First-principles data

DFT (r2SCAN) run on Ge₃C in C2/m, No. 12, -1% equibiaxial strain in (010) finished: unit-cell edge length a = 7.246 angstrom, length of lattice vector b = 7.374 angstrom, cell length c = 6.077 angstrom, ρ_calc = 5.766 g/cm³, average nearest-neighbor distance = 1.926 angstrom, smallest first-neighbour distance of germanium = 2.023 angstrom
DFT (PBEsol) run on Ni₂CuSn in Ama2, No. 40, +0.5% equibiaxial strain in (001) finished: unit-cell edge length a = 4.258 angstrom, length of lattice vector b = 9.268 angstrom, cell length c = 5.225 angstrom, ρ_calc = 9.652 g/cm³, average nearest-neighbor distance = 2.526 angstrom, smallest first-neighbour distance of copper = 2.497 angstrom
DFT (PBE) run on MnFeCo₂ in P2/m, No. 10 finished: unit-cell edge length a = 2.476 angstrom, length of lattice vector b = 4.014 angstrom, cell length c = 4.708 angstrom, ρ_calc = 8.224 g/cm³, average nearest-neighbor distance = 2.451 angstrom, lattice angle β of the conventional cell = 99.40 deg
DFT (PBEsol) run on MgZn₅Te₆ in Pmm2, No. 25 finished: unit-cell edge length a = 4.334 angstrom, length of lattice vector b = 13.04 angstrom, cell length c = 6.120 angstrom, ρ_calc = 5.363 g/cm³, average nearest-neighbor distance = 2.640 angstrom
DFT (r2SCAN) run on RbZn₂BO₃F₂ in R32, No. 155 finished: unit-cell edge length a = 4.945 angstrom, cell length c = 20.48 angstrom, ρ_calc = 3.596 g/cm³, average nearest-neighbor distance = 1.772 angstrom
DFT (PBE) run on FePtPdNi in Pmmm, No. 47, +1.2% equibiaxial strain in (010) finished: unit-cell edge length a = 3.711 angstrom, length of lattice vector b = 3.793 angstrom, cell length c = 3.917 angstrom, ρ_calc = 12.53 g/cm³, average nearest-neighbor distance = 2.653 angstrom, smallest first-neighbour distance of platinum = 2.653 angstrom
DFT (PBE) run on MnBi₂Se₂Te₂, two-dimensional (2D) nanosheet finished: unit-cell edge length a = 4.237 angstrom, average nearest-neighbor distance = 2.889 angstrom, thickness t measured between outermost atomic centres = 10.61 angstrom
DFT (r2SCAN) run on VWN₂ in Imm2, No. 44, uniaxial strain ε = -3% along [100] finished: unit-cell edge length a = 2.733 angstrom, length of lattice vector b = 5.533 angstrom, cell length c = 4.894 angstrom, ρ_calc = 11.79 g/cm³, average nearest-neighbor distance = 2.111 angstrom, smallest first-neighbour distance of nitrogen = 2.111 angstrom
DFT (PBE) run on β-tin(IV) nitride in P6₃/m, No. 176 finished: unit-cell edge length a = 8.939 angstrom, cell length c = 3.472 angstrom, ρ_calc = 5.698 g/cm³, average nearest-neighbor distance = 2.052 angstrom, smallest first-neighbour distance of tin = 2.048 angstrom, first-shell Sn bond distance (max.) = 2.077 angstrom; vs experiment: Sn3N4 (γ, spinel, Fd-3m): density 7.42 g/cm³
DFT (r2SCAN) run on IrCu₂Al₃ in Cmmm, No. 65, +3.6% equibiaxial strain in (001) finished: unit-cell edge length a = 4.350 angstrom, length of lattice vector b = 13.01 angstrom, cell length c = 2.874 angstrom, ρ_calc = 8.175 g/cm³, average nearest-neighbor distance = 2.590 angstrom, smallest first-neighbour distance of aluminum = 2.581 angstrom
DFT (PBEsol) run on Au₃Ag₃Sn₂ in Pmm2, No. 25, under 2.5 GPa finished: unit-cell edge length a = 2.999 angstrom, length of lattice vector b = 9.323 angstrom, cell length c = 5.263 angstrom, ρ_calc = 13.00 g/cm³, average nearest-neighbor distance = 2.859 angstrom, smallest first-neighbour distance of tin = 2.971 angstrom
DFT (PBE) run on Zr₂Co₁₂As₇ in P-6, No. 174 finished: unit-cell edge length a = 9.269 angstrom, cell length c = 3.686 angstrom